Computed values

Q: What does r²SCAN and r²SCAN+rVV10 give for orthorhombic SiSe (Cmc21)?
A: The static dielectric constant ε0 is 10.5.

Q: What does r²SCAN+U and HSE06 give for rhombohedral CaBi2FeO6 (R3)?
A: The static dielectric constant ε0 is 32.3.